Simulation summary

According to r²SCAN+rVV10, the band of the Si-O stretch of OH bonded to Si (the lower in wavenumber of 2 such; one mode per cell) at the reacting site before the step O-H* + O-Hf(NEtMe)3* → (O)2Hf(NEtMe)2* + HNEtMe (earlier: Hf(NEtMe)4 binds at O-H and loses NEtMe as HNEtMe) on amorphous SiO2 with 4.1 OH per nm² (1.5 nm² cell) (remark: one small patch, and a learned potential made the glass; less sure, as it couples to atoms that were held) has a relative weight of the specified vibration in the band of 79 %.